Simulation summary

a-In-Zn-O (cation ratio In:Zn = 2:1), O atom (bonded to 3 In and 1 Zn; to 3 In without the defect; 1.71 Å from the defect) at interstitial H (charge +1; as a hydroxyl; nearest metals Zn at 2.3 Å, Zn at 2.4 Å, In at 2.7 Å, Zn at 2.9 Å and In at 2.9 Å) / DFT-r2SCAN (remark: not checked against measurements; a learned potential made the glass; without the cell's charged background, about 0.2 eV higher per unit of positive charge; with the core hole its sign may differ) / initial-state O 1s core-level binding energy shift relative to the O average in the defect-free film 0.19 eV / initial-state O 1s core-level binding energy shift relative to the same atom in the defect-free structure 0.18 eV
a-In-Zn-O (cation ratio In:Zn = 1:2), O atom (bonded to 1 In and 3 Zn; 3.31 Å from the defect) at interstitial H (charge +1; as a hydroxyl; nearest metals Zn at 2.2 Å, In at 2.5 Å, In at 2.7 Å, Zn at 2.8 Å and Zn at 2.9 Å) / DFT-r2SCAN (remark: not checked against measurements; a learned potential made the glass; without the cell's charged background, about 0.2 eV higher per unit of positive charge; with the core hole its sign may differ) / initial-state O 1s core-level binding energy shift relative to the O average in the defect-free film 0.07 eV / initial-state O 1s core-level binding energy shift relative to the same atom in the defect-free structure -0.03 eV
a-In-Ga-O (cation ratio In:Ga = 1:5), O atom (bonded to 3 Ga; 3.12 Å from the defect) at an O vacancy (charge 0; the missing O was bonded to 3 Ga; nearest metals Ga at 1.4 Å, Ga at 1.8 Å, Ga at 2.2 Å, Ga at 3.4 Å and Ga at 3.4 Å) / DFT-r2SCAN (remark: not checked against measurements; a learned potential made the glass; with the core hole its sign may differ) / initial-state O 1s core-level binding energy shift relative to the O average in the defect-free film -0.41 eV / initial-state O 1s core-level binding energy shift relative to the same atom in the defect-free structure -0.35 eV
a-InGaZnO (In:Ga:Zn = 1:1:4), O atom (bonded to 1 In and 3 Zn; 2.60 Å from the defect) at an O vacancy holding one H (charge -1; as H on metal; the missing O was bonded to 1 In and 3 Zn; nearest metals Zn at 1.7 Å, Zn at 1.9 Å, Zn at 2.0 Å, In at 2.4 Å and Zn at 3.6 Å) / DFT-r2SCAN (remark: not checked against measurements; a learned potential made the glass; it may ionize in a larger cell; metals trap two of the electrons, and in HSE06 such forms are almost never as stable as charge +1; includes a lasting rearrangement of the glass; without the cell's charged background, about 0.2 eV higher per unit of positive charge; with the core hole its sign may differ) / initial-state O 1s core-level binding energy shift relative to the O average in the defect-free film 0.34 eV / initial-state O 1s core-level binding energy shift relative to the same atom in the defect-free structure 0.29 eV
amorphous In-Ga-Zn oxide (In:Ga:Zn = 10:1:1), O atom (bonded to 4 In; 3.35 Å from the defect) at an O vacancy holding one H (charge +1; as H on metal; the missing O was bonded to 3 In and 1 Ga; nearest metals Ga at 1.9 Å, In at 2.3 Å, In at 2.5 Å, In at 2.8 Å and In at 3.5 Å) / DFT-r2SCAN (remark: not checked against measurements; a learned potential made the glass; without the cell's charged background, about 0.2 eV higher per unit of positive charge; with the core hole its sign may differ) / initial-state O 1s core-level binding energy shift relative to the O average in the defect-free film 0.37 eV / initial-state O 1s core-level binding energy shift relative to the same atom in the defect-free structure 0.05 eV
a-InGaZnO (In:Ga:Zn = 5:1:3), O atom (bonded to 1 In, 1 Ga and 2 Zn; 3.28 Å from the defect) at an O vacancy holding two H (charge 0; as two H on metals; the missing O was bonded to 2 In and 2 Zn; nearest metals In at 2.1 Å, Zn at 2.3 Å, In at 2.4 Å, Zn at 2.6 Å and Zn at 3.7 Å) / DFT-r2SCAN (remark: not checked against measurements; a learned potential made the glass; with the core hole its sign may differ) / initial-state O 1s core-level binding energy shift relative to the O average in the defect-free film -0.01 eV / initial-state O 1s core-level binding energy shift relative to the same atom in the defect-free structure 0.21 eV
a-InGaZnO (In:Ga:Zn = 1:2:1), O atom (bonded to 2 In and 2 Zn; 3.79 Å from the defect) at an O vacancy holding one H (charge -1; as H on metal; the missing O was bonded to 1 In, 1 Ga and 1 Zn; nearest metals Ga at 1.8 Å, Zn at 2.1 Å, In at 2.6 Å, Zn at 3.0 Å and Ga at 3.2 Å) / DFT-r2SCAN (remark: not checked against measurements; a learned potential made the glass; it may ionize in a larger cell; metals trap two of the electrons, and in HSE06 such forms are almost never as stable as charge +1; without the cell's charged background, about 0.2 eV higher per unit of positive charge; with the core hole its sign may differ) / initial-state O 1s core-level binding energy shift relative to the O average in the defect-free film -0.18 eV / initial-state O 1s core-level binding energy shift relative to the same atom in the defect-free structure -0.06 eV
amorphous Ga2O3, O atom (bonded to 3 Ga; 3.99 Å from the defect) at an O vacancy (charge +2; the missing O was bonded to 3 Ga; nearest metals Ga at 2.4 Å, Ga at 2.5 Å, Ga at 2.7 Å, Ga at 3.1 Å and Ga at 3.7 Å) / DFT-r2SCAN (remark: not checked against measurements; a learned potential made the glass; includes a lasting rearrangement of the glass; without the cell's charged background, about 0.2 eV higher per unit of positive charge; with the core hole its sign may differ) / initial-state O 1s core-level binding energy shift relative to the O average in the defect-free film 0.07 eV / initial-state O 1s core-level binding energy shift relative to the same atom in the defect-free structure -0.13 eV
a-In-Ga-O (cation ratio In:Ga = 1:2), O atom (bonded to 2 In and 2 Ga; to 2 In and 1 Ga without the defect; 3.77 Å from the defect) at an O vacancy (charge +2; the missing O was bonded to 3 In and 1 Ga; nearest metals In at 2.3 Å, In at 2.3 Å, Ga at 2.5 Å, In at 2.9 Å and Ga at 3.6 Å) / DFT-r2SCAN (remark: not checked against measurements; a learned potential made the glass; includes a lasting rearrangement of the glass; without the cell's charged background, about 0.2 eV higher per unit of positive charge; with the core hole its sign may differ) / initial-state O 1s core-level binding energy shift relative to the O average in the defect-free film -0.23 eV / initial-state O 1s core-level binding energy shift relative to the same atom in the defect-free structure 0.49 eV
a-In-Zn-O (cation ratio In:Zn = 5:1), O atom (bonded to 3 In; 2.70 Å from the defect) at interstitial H (charge +1; as a hydroxyl; nearest metals In at 2.6 Å, In at 2.8 Å, In at 2.9 Å, In at 2.9 Å and In at 3.1 Å) / DFT-r2SCAN (remark: not checked against measurements; a learned potential made the glass; without the cell's charged background, about 0.2 eV higher per unit of positive charge; with the core hole its sign may differ) / initial-state O 1s core-level binding energy shift relative to the O average in the defect-free film 0.33 eV / initial-state O 1s core-level binding energy shift relative to the same atom in the defect-free structure 0.15 eV
a-Ga-Zn-O (cation ratio Ga:Zn = 1:5), O atom (bonded to 1 Ga and 3 Zn; 2.66 Å from the defect) at an O vacancy holding two H (charge 0; as two H on metals; the missing O was bonded to 4 Zn; nearest metals Zn at 2.0 Å, Zn at 2.1 Å, Zn at 2.4 Å, Zn at 2.8 Å and Zn at 2.9 Å) / DFT-r2SCAN (remark: not checked against measurements; a learned potential made the glass; includes a lasting rearrangement of the glass; with the core hole its sign may differ) / initial-state O 1s core-level binding energy shift relative to the O average in the defect-free film 0.10 eV / initial-state O 1s core-level binding energy shift relative to the same atom in the defect-free structure -0.72 eV
a-InGaZnO (In:Ga:Zn = 1:1:2), O atom (bonded to 1 In, 1 Ga and 2 Zn; to 1 In and 2 Zn without the defect; 2.49 Å from the defect) at an O vacancy with one H 4.8 Å away (charge -1; as H on metal; the missing O was bonded to 1 In and 2 Zn; the metals nearest to the vacant site are In at 1.4 Å, Zn at 2.0 Å, Zn at 2.5 Å, Zn at 3.1 Å and Zn at 3.3 Å) / DFT-r2SCAN (remark: not checked against measurements; a learned potential made the glass; metals trap two of the electrons, and in HSE06 such forms are almost never as stable as charge +1; without the cell's charged background, about 0.2 eV higher per unit of positive charge; with the core hole its sign may differ) / initial-state O 1s core-level binding energy shift relative to the O average in the defect-free film -0.71 eV / initial-state O 1s core-level binding energy shift relative to the same atom in the defect-free structure -0.10 eV
amorphous In2O3, O atom (bonded to 4 In; 3.89 Å from the defect) at interstitial H (charge +1; as a hydroxyl; nearest metals In at 2.6 Å, In at 2.6 Å, In at 2.6 Å, In at 2.7 Å and In at 2.8 Å) / DFT-r2SCAN (remark: not checked against measurements; a learned potential made the glass; without the cell's charged background, about 0.2 eV higher per unit of positive charge; with the core hole its sign may differ) / initial-state O 1s core-level binding energy shift relative to the O average in the defect-free film -0.09 eV / initial-state O 1s core-level binding energy shift relative to the same atom in the defect-free structure 0.08 eV
a-InGaZnO (In:Ga:Zn = 2:3:1), O atom (bonded to 1 In and 2 Ga; 3.74 Å from the defect) at interstitial H (charge -1; as H on metal; nearest metals In at 2.0 Å, In at 2.0 Å, Ga at 2.6 Å, Zn at 3.2 Å and In at 3.3 Å) / DFT-r2SCAN (remark: not checked against measurements; a learned potential made the glass; usually not the lowest form at this charge; without the cell's charged background, about 0.2 eV higher per unit of positive charge; with the core hole its sign may differ) / initial-state O 1s core-level binding energy shift relative to the O average in the defect-free film 0.47 eV / initial-state O 1s core-level binding energy shift relative to the same atom in the defect-free structure 0.20 eV
a-InGaZnO (In:Ga:Zn = 3:1:2), O atom (bonded to 4 In; 2.52 Å from the defect) at an O vacancy holding one H (charge -1; as H on metal; the missing O was bonded to 3 In and 1 Ga; nearest metals In at 2.0 Å, Ga at 2.1 Å, In at 2.2 Å, In at 2.2 Å and Zn at 3.3 Å) / DFT-r2SCAN (remark: not checked against measurements; a learned potential made the glass; it may ionize in a larger cell; metals trap two of the electrons, and in HSE06 such forms are almost never as stable as charge +1; without the cell's charged background, about 0.2 eV higher per unit of positive charge; with the core hole its sign may differ) / initial-state O 1s core-level binding energy shift relative to the O average in the defect-free film -0.05 eV / initial-state O 1s core-level binding energy shift relative to the same atom in the defect-free structure 0.02 eV
amorphous Ga-Zn oxide (Ga:Zn = 2:1), O atom (neighbours Ga at 1.85 Å (which has 4 O), Ga at 1.87 Å (4 O), Ga at 1.97 Å (5 O)) (the lower in initial-state shift of 2 such), defect-free, quenched sample 3 / DFT-r2SCAN (remark: not checked against measurements; a learned potential made the glass) / initial-state O 1s core-level binding energy shift relative to the O average in the defect-free film 0.21 eV